formula, space group, case, theory, remark, result
wurtzite GaN, P63mc, "vacancy of Ga next to interstitial F, net spin 1 μB at charge -1 and 0 μB at charge -2", HSE, such values missed their lab check, "relaxation energy (charge -1, from the geometry of charge -2) 0.57 eV; Huang Rhys factor (charge -1, from the geometry of charge -2) 15; effective phonon energy (charge -1, along the -1/-2 configuration coordinate) 32 meV; relaxation energy (charge -2, from the geometry of charge -1) 0.67 eV; Huang Rhys factor (charge -2, from the geometry of charge -1) 17; effective phonon energy (charge -2, along the -1/-2 configuration coordinate) 34 meV"
rhombohedral Bi2Te3, #166, "Si(Te), 6c site, 3 Bi and 2 Te neighbors at an average distance of 3.36 Å", r2SCAN+rVV10 with HSE06 band edges, "unreliable, as a larger cell changes the relaxation energy greatly; this method missed its lab check on levels", relaxation energy (electron capture at charge +4) 0.12 eV; mean phonon energy (electron capture at charge +4) 10 meV
ZrHfO4, #7, "Sb(Hf), total magnetization (μB): 1 for q = -4, 0 for q = -5", r²SCAN, one charge is never the lowest (negative U); the same atoms are lower as another defect; an unsure charge correction; such values missed their lab check, "relaxation energy (charge -4, from the geometry of charge -5) 1.19 eV; Huang Rhys factor (charge -4, from the geometry of charge -5) 47; effective phonon energy (charge -4, along the -4/-5 configuration coordinate) 21 meV; relaxation energy (charge -5, from the geometry of charge -4) 0.96 eV; Huang Rhys factor (charge -5, from the geometry of charge -4) 34; effective phonon energy (charge -5, along the -4/-5 configuration coordinate) 22 meV"
cubic Y2O3, -, "Ni(Y), 6-fold O-coordinated Y site, mean distance 2.28 Å, total magnetic moment 2 μB for q = -1 and 1 μB for q = -2, metastable configuration for q = -2", HISS, a lower electronic state was found; such values missed their lab check, "relaxation energy (charge -1, from the geometry of charge -2) 1.96 eV; relaxation energy (charge -2, from the geometry of charge -1) 1.84 eV"
alpha-Al2O3, R-3c, "Be on Al's site, net spin 3 μB at charge +2 and 2 μB at charge +1", DD-r2SCAN, the spin is unsure; such values missed their lab check, "relaxation energy (charge +2, from the geometry of charge +1) 1.53 eV; Huang Rhys factor (charge +2, from the geometry of charge +1) 23; effective phonon energy (charge +2, along the +2/+1 configuration coordinate) 60 meV; relaxation energy (charge +1, from the geometry of charge +2) 1.53 eV; Huang Rhys factor (charge +1, from the geometry of charge +2) 21; effective phonon energy (charge +1, along the +2/+1 configuration coordinate) 63 meV"
hexagonal La2O3, -, "vanadium at the La position, total magnetization (μB): 1 for q = +3, 0 for q = +2", r²SCAN, one charge would lose its carrier to a band; from an extrapolated curve; such values missed their lab check, "relaxation energy (charge +3, from the geometry of charge +2) 0.72 eV; Huang Rhys factor (charge +3, from the geometry of charge +2) 29"
alpha-quartz SiO2, P3221, "Al on Si's site next to interstitial H, net spin 0 μB at charge 0 and 1 μB at charge -1", DD-r2SCAN, one charge is never the lowest (negative U); such values missed their lab check, "relaxation energy (charge 0, from the geometry of charge -1) 6.36 eV"
monoclinic ZnGaInO4, #10, "W(In)–Zn(Ga) center, ordered-cation cell, In site, coordination number 6 (O), d_avg = 2.19 Å, M = 1 μB (q = +1), M = 2 μB (q = 0), metastable at q = +1", r²SCAN, one charge would lose its carrier to a band; from an extrapolated curve; such values missed their lab check, "relaxation energy (charge 0, from the geometry of charge +1) 0.73 eV; Huang Rhys factor (charge 0, from the geometry of charge +1) 16"
4H-SiC, P63mc, "Al on C's site, on the quasi-cubic site of C, net spin 2 μB at charge +3 and 1 μB at charge +2", r²SCAN, the spin is unsure; the same atoms are lower as another defect; such values missed their lab check, "relaxation energy (charge +3, from the geometry of charge +2) 0.40 eV; Huang Rhys factor (charge +3, from the geometry of charge +2) 7.5; effective phonon energy (charge +3, along the +3/+2 configuration coordinate) 46 meV; relaxation energy (charge +2, from the geometry of charge +3) 0.43 eV; Huang Rhys factor (charge +2, from the geometry of charge +3) 7.6; effective phonon energy (charge +2, along the +3/+2 configuration coordinate) 49 meV"
GaAs, -, "Sn(Ga)–v(Ga) center, total magnetization (μB): 1 for q = -1, 0 for q = -2", r²SCAN, depends on the cell's size; such values missed their lab check, "relaxation energy (charge -1, from the geometry of charge -2) 0.07 eV; Huang Rhys factor (charge -1, from the geometry of charge -2) 5.9; effective phonon energy (charge -1, along the -1/-2 configuration coordinate) 11 meV; relaxation energy (charge -2, from the geometry of charge -1) 0.12 eV; Huang Rhys factor (charge -2, from the geometry of charge -1) 7.9; effective phonon energy (charge -2, along the -1/-2 configuration coordinate) 14 meV"
baddeleyite-type HfO2, -, "v(O)–v(O) center, on O bonded to 4 Hf at 2.20 Å on average and O bonded to 4 Hf at 2.20 Å on average, magnetization 1 μB per cell at charge -1 and 0 μB per cell at charge -2", HISS, the spin is unsure; such values missed their lab check, "relaxation energy (charge -1, from the geometry of charge -2) 0.68 eV; Huang Rhys factor (charge -1, from the geometry of charge -2) 17; effective phonon energy (charge -1, along the -1/-2 configuration coordinate) 28 meV; relaxation energy (charge -2, from the geometry of charge -1) 0.64 eV; Huang Rhys factor (charge -2, from the geometry of charge -1) 16; effective phonon energy (charge -2, along the -1/-2 configuration coordinate) 28 meV"
tetragonal HfSiO4, #141, "La(Hf), total magnetization (μB): 1 for q = 0, 0 for q = -1", HISS, such values missed their lab check, "relaxation energy (charge 0, from the geometry of charge -1) 1.03 eV; Huang Rhys factor (charge 0, from the geometry of charge -1) 29; effective phonon energy (charge 0, along the 0/-1 configuration coordinate) 28 meV; relaxation energy (charge -1, from the geometry of charge 0) 1.84 eV; Huang Rhys factor (charge -1, from the geometry of charge 0) 53; effective phonon energy (charge -1, along the 0/-1 configuration coordinate) 31 meV"
β-Si3N4, -, "B(Si)–Si(N) center, 3-fold Si-coordinated N site, mean distance 1.73 Å, total magnetic moment 1 μB for q = -1 and 0 μB for q = -2, metastable configuration for q = -2", HSE, one charge is never the lowest (negative U); the same atoms are lower as another defect; such values missed their lab check, "relaxation energy (charge -1, from the geometry of charge -2) 0.72 eV; Huang Rhys factor (charge -1, from the geometry of charge -2) 9.5; effective phonon energy (charge -1, along the -1/-2 configuration coordinate) 65 meV; relaxation energy (charge -2, from the geometry of charge -1) 0.72 eV; Huang Rhys factor (charge -2, from the geometry of charge -1) 9.4; effective phonon energy (charge -2, along the -1/-2 configuration coordinate) 65 meV"
beta-Ga2O3, C2/m, "S on O's site next to a vacancy of O, on the O site with 3 Ga neighbours at a mean 1.91 Å and the O site with 3 Ga neighbours at a mean 1.91 Å, net spin 1 μB at charge +1 and 0 μB at charge 0, in a metastable form at charge 0", r²SCAN, one charge is never the lowest (negative U); such values missed their lab check, "relaxation energy (charge +1, from the geometry of charge 0) 1.45 eV; Huang Rhys factor (charge +1, from the geometry of charge 0) 54; effective phonon energy (charge +1, along the +1/0 configuration coordinate) 23 meV; relaxation energy (charge 0, from the geometry of charge +1) 1.08 eV; Huang Rhys factor (charge 0, from the geometry of charge +1) 39; effective phonon energy (charge 0, along the +1/0 configuration coordinate) 22 meV"
monoclinic ZrO2, #14, "Pt(Zr), total magnetization (μB): 0 for q = -2, 1 for q = -3", DD-r2SCAN, one charge is never the lowest (negative U); such values missed their lab check, "relaxation energy (charge -2, from the geometry of charge -3) 1.67 eV; Huang Rhys factor (charge -2, from the geometry of charge -3) 32; effective phonon energy (charge -2, along the -2/-3 configuration coordinate) 49 meV; effective phonon energy (charge -3, along the -2/-3 configuration coordinate) 39 meV"
Si, -, "Zn(Si)–Si(i) center, total magnetization (μB): 0 for q = +2, 1 for q = +1", HSE, it has rearranged away from the named sites; such values missed their lab check, "relaxation energy (charge +2, from the geometry of charge +1) 0.01 eV; Huang Rhys factor (charge +2, from the geometry of charge +1) 0.33; effective phonon energy (charge +2, along the +2/+1 configuration coordinate) 33 meV; relaxation energy (charge +1, from the geometry of charge +2) 0.01 eV; Huang Rhys factor (charge +1, from the geometry of charge +2) 0.33; effective phonon energy (charge +1, along the +2/+1 configuration coordinate) 33 meV"
cubic diamond (C), -, "B(i), total magnetization (μB): 1 for q = 0, 0 for q = -1", HISS, the same atoms are lower as another defect; may be a broken-symmetry spin state; it has rearranged away from the named sites; such values missed their lab check, "relaxation energy (charge 0, from the geometry of charge -1) 0.41 eV; Huang Rhys factor (charge 0, from the geometry of charge -1) 8.0; effective phonon energy (charge 0, along the 0/-1 configuration coordinate) 51 meV; relaxation energy (charge -1, from the geometry of charge 0) 0.55 eV; Huang Rhys factor (charge -1, from the geometry of charge 0) 7.9; effective phonon energy (charge -1, along the 0/-1 configuration coordinate) 70 meV"